Computed values

According to r²SCAN+rVV10, polar orthorhombic (Pca21) HfO2 with Y on 6.25% of the cation sites, compensating vacancies on 1.56% of the O sites and uncompensated vacancies on 3.12% of the O sites (stress-free, one quasi-random Hf30Y2O61 cell, single domain, axis 1 the long one and 3 along the polarization as counted from fluorite) (remark: an electronic state is unsure) has a clamped-ion piezoelectric constant e33 of 0.58 C/m², an e33^int of -2.07 C/m² and a C33 (clamped-ion) of 426 GPa. According to PBEsol on r²SCAN+rVV10 geometries, Al-substituted rutile TiO₂ (16-f.u. supercell, 2 Al_Ti, 1 oxygen vacancy) (lowest arrangement found, stress-free, space group Fmm2, the ideal rutile cell's axes a ≤ b) (remark: this method missed its lab check) has a clamped-ion permittivity ε∞,a of 6.22, an ε^∞_bb of 6.22 and a c-axis electronic dielectric constant of 7.67. At the r²SCAN+rVV10 level, the reaction SiH2Cl2(g) + H* → SiHCl2* + H2(g) (exchange with a surface group; the two bonds swap partners) at a surface Ge atom on H/Ge(111) (surface supercell of 1.25 nm²) (remark: not checked against measurements) shows an adsorption energy before reaction (negative if bound) of -0.21 eV, a reaction energy after desorption of the gaseous product, relative to the separated reactants of -0.39 eV, a reaction energy from separated reactants to adsorbed products, before desorption of -0.42 eV and a product desorption energy of 0.03 eV. According to r²SCAN-D4//ωB97X-D3(BJ), the gas-phase dissociative ionization e⁻ + HfCl3(NEtMe) → HfCl2(NEtMe)⁺ (rearranged) + Cl + 2 e⁻ (remark: not checked against measurements) has a thermochemical threshold at 0 K of 11.74 eV. At the r²SCAN+rVV10 level, the reaction O-H* + Hf(MeCp)2Me(OMe) → O-Hf(MeCp)2(OMe)* + CH4 (Hf(MeCp)2Me(OMe) = methoxo(methyl)bis(methylcyclopentadienyl)hafnium) at a full inhibitor layer of (dimethylamino)trimethylsilane (bound by SiMe3(NMe2) + H* → SiC3H9* + C2H7N; 2.5 per nm²), less one molecule per cell, on amorphous HfO₂ with 6.7 OH/nm² (supercell area of 1.19 nm²) (remark: not checked against measurements; a spectator ligand has slipped on or left its metal; one patch of a glass that a learned potential made) shows a reaction energy from the separated reactants to the adsorbed products of -1.36 eV. At the harmonic transition-state theory on rev-vdW-DF2 level, the reaction SiOCH(CH2N(CH3)2)(CH3)* → dmap* + Si* on Ni(111) (dmap: 1-dimethylamino-2-propoxide) (remark: this method missed its lab check on barriers) shows a decadic logarithm of the forward rate coefficient in s⁻¹ at 200 °C of 1.5, a decadic logarithm of the forward rate coefficient in s⁻¹ at 300 °C of 3.5, a decadic logarithm of the forward rate coefficient in s⁻¹ at 400 °C of 4.9 and a lg(k_rev/s⁻¹) at 300 °C, site-normalised, unit coverages of 7.4. At the r²SCAN-D4//ωB97X-D3(BJ) level, the gas-phase dissociation SnMe3(NC4H8) → SnMe2(NC4H8) + CH3 (ligand: pyrrolidino) (remark: not checked against measurements) shows a bond dissociation energy at 0 K of 2.48 eV. At the DFT-r2SCAN level, a free-standing 1.15 nm thick (100) film of ZrN in Fm-3m (5 atomic layers, 300 K, current along [001]) (remark: not checked against measurements) shows a width-normalized ballistic conductance of 14.1 G₀/nm, a ballistic conductance per unit cross-sectional area of 0.951 ×10¹⁵ S/m², an area-normalized ballistic conductance relative to bulk of 0.906 and a σ/σ_bulk in the constant relaxation time approximation with τ = τ_bulk of 0.790. According to DFT-PBEsol, wurtzite Zn₀.₆₇Mg₀.₃₃O with titanium substituted on 2.08% of cation sites and a compensating cation-vacancy concentration of 2.08% of cation sites (σ = 0, single SQS configuration, Zn₃₀Mg₁₆TiO₄₈) (remark: the same calculation in r2SCAN+rVV10 missed its lab check) has an εxx^∞ (x ⊥ c) of 4.06 and an optical dielectric constant along the c-axis of 4.16. At the r²SCAN+rVV10//rev-vdW-DF2 level, CH₂NH_ad → CHNH_ad + H_ad on Al-terminated γ-TiAl (110) (remark: the same calculation in rev-vdW-DF2 missed its lab check; the slab's lower magnetic state isn't used) shows an activation energy from the adsorbed reactant of 0.36 eV and a transition-state energy relative to the gas-phase reactant of -1.40 eV. According to HISS, a Ga_In center in bixbyite In₂O₃ in Ia3̄ (6-fold O-coordinated In site, mean distance 2.18 Å, total magnetic moment 1 μB for q = +1 and 0 μB for q = 0) (remark: the host itself traps this carrier about as well; this method missed its lab check) has a charge-state transition level (+/0) referenced to the VBM of 0.73 eV and a charge-state transition level (+/0) under the CBM of 2.82 eV. At the PBE0-D3(BJ)/SMD//B3LYP-D4 with no outer waters level, the aqueous conversion of C4H3O4⁻ (singlet, protonated at carboxyl O) to C4H3O4⁻ (singlet, closed by a hydrogen bond from an acidic OH to another of its oxygens, protonated at carboxyl O) (ligand, in any protonation state: maleate) (remark: not checked against measurements) shows a standard Gibbs free energy change at 25 °C of -29.3 kJ/mol. At the DFT-r2SCAN level, Cu on the Ru site at the Σ3 (112)[11̄0] symmetric tilt grain boundary of CsCl-type RuAl (solute concentration per unit boundary area: 1.15 nm⁻²) shows a smallest distance between an copper atom and any aluminum atom of 2.57 Å, a smallest distance between an copper atom and any ruthenium atom of 2.61 Å, a Bader charge on the copper solute of -0.59 e and an increase in normal expansion over the pure, solute-free grain boundary of -0.01 Å. At the r²SCAN on r²SCAN+rVV10 geometries level, the reaction Si-O + H2O → Si-OH + H-O of one molecule with one Si-O bond in BPSG with an atomic ratio B:P:Si = 3:2:14 (modeled as Si₂₈B₆P₄O₇₅) (representative scissile bond of 1.64 Å, attacked Si center 4-fold coordinated by O, departing O 2-fold by Si with a bond angle of 128°) (remark: barely checked against measurements; the glass is a bond-switching model; probably about 0.2 eV too low, to judge by coupled cluster on molecules; a higher saddle may lie on the way) shows an energy of the transition state with respect to the separated reactants (free molecule and glass) of 1.37 eV and an E_act with respect to the molecule's most favorable state next to the bond of 1.71 eV. At the r²SCAN+rVV10//rev-vdW-DF2 level, the elementary step Mo(NH₃)Br₄* → Mo(NH₃)Br₃* + Br* on β-Mo₂N(001) (Mo/N termination) (remark: this method puts whole depositions too far uphill; may include the slab's own magnetism) shows a ΔrE for separately adsorbed species of -0.07 eV. At the r²SCAN+rVV10 level, the etch step (*O)2SiF2 + PF3(g) → (*O)SiF3 + *OPF2 (PF3 breaking the Si-O back bond) on hydroxylated (0001) surface of α-quartz SiO₂ with 9.7 geminal Si-OH groups per nm² (in-plane cell area of 1.44 nm²) shows a pre-reaction highest occupied energy level of the slab with respect to vacuum of -8.17 eV, a vacuum-aligned LUMO level of the starting slab of -1.95 eV and a difference in outward supercell dipole between the transition state and the starting surface (TS minus surface) of 0.26 e Å. According to r²SCAN+rVV10//rev-vdW-DF2, the reaction Ru(CH3C(CH2)CC(CH2)CH3)(EtCp)* → Ru(EtCp)* + CH3C(CH2)CC(CH2)CH3* on Ru(10-11) (remark: this method puts whole depositions too far uphill) has a ΔrE for separately adsorbed species of -0.77 eV. At the ωB97M-V//r²SCAN+rVV10 level, the reaction N-[C3H7Cl2Si]* + Ru(EtCp)2 → N-Ru(EtCp)* + [C3H7Cl2Si]EtCp (Ru(EtCp)2 = bis(ethylcyclopentadienyl)ruthenium) at a full inhibitor layer of trichloro(propyl)silane (bound by Si(nPr)Cl3 + H* → SiC3H7Cl2* + HCl; 2.6 per nm²), less one molecule per cell, on NH₂/NH-terminated amorphous Si₃N₄ (4.3 NH₂/nm², 4.3 NH/nm²) (supercell area of 1.16 nm²) (remark: not checked against measurements; its edge-sharing tetrahedra may be unusually reactive; one patch of a glass that a learned potential made; the separated products may be too high; the slab has a lower form) shows an overall energy change of reaction from isolated reactants to isolated products of 3.38 eV. At the r²SCAN with HSE06 band edges level, an Auᵢ center in corundum (Al₂O₃) (remark: a lower state may be missing; the carriers may be the host's own; a further charge may be stable) shows a lowest stable defect charge state of -1 e. According to ωB97M-V//ωB97X-D3(BJ), the process WF₅Cl(g) + e⁻ → WF₅(g) + Cl⁺(g) + 2e⁻ (remark: not checked against measurements) has a thermochemical threshold at 0 K of 16.09 eV. According to r²SCAN-D4/SMD//B3LYP-D4, the aqueous-phase oxidation of GeH₂(SiH₃)-SiH₃ (a model cluster for SiGe) with H₂SO₅ at the Ge-Si bond (3 extra explicit H2O, preassociated etchant at 1 mol/L, concerted oxidation) (remark: this method missed its lab check) has a G_rel of the reactant complex (RC) at 25 °C, with the infinitely separated reactants set to zero of 32.0 kJ/mol, a Gibbs energy of the transition state relative to the separated reactants (Ge-O forms, Si-O forms, Ge-Si breaks, O-O breaks and 2 H transfers, 25 °C) of 78.2 kJ/mol and a free energy of the product complex with respect to the isolated reactants at 25 °C of -401.4 kJ/mol. At the B3LYP-D4/C-PCM level, the first transition state in the aqueous cleavage of the Si-O bond of Si(CH3)2(OH)-OH (a cluster model of a low-k organosilicate) by HF2⁻ (3 further explicit waters, etchant at 1 mol/L, associative path; at this point: Si-F forms and H transfer) shows a d(Si–O) for the bond to the leaving group of 1.751 Å, a magnitude of the imaginary wavenumber of 139 1/cm, a bond-forming Si–F distance of 2.287 Å and an angle between the forming bond and the leaving-group bond of 172 degrees. According to r²SCAN+rVV10, Si(OEt)4 adsorbed on bare Si0.5Ge0.5(100), with buckled dimers (p(2×2)) (coverage 0.82 × 10¹⁴ cm⁻², molecular state) (remark: one random arrangement of the alloy) has a shortest interfacial O-Si bond, adsorbate O to substrate Si of 1.88 Å, a largest change in Si-O bond length on adsorption of 0.094 Å, a largest change in C-O bond length on adsorption of 0.073 Å and a maximum change in C–C bond length upon adsorption of -0.012 Å. At the scalar-relativistic MP2 level, a neutral Nb atom interacting with a neutral La atom in vacuum (vs. Ecm, classical scattering on the repulsive part of V(r), lowest state found) (remark: not checked against measurements; less sure, as one determinant describes the pair poorly; far from CCSD(T), as second order isn't enough) shows a momentum transfer cross-section σmt at a collision energy of 100 eV of 5.37 Å², a momentum transfer cross-section σmt at a collision energy of 300 eV of 3.50 Å², a momentum transfer cross-section σmt at a collision energy of 1000 eV of 1.94 Å² and a momentum transfer cross-section σmt at a collision energy of 3000 eV of 1.05 Å².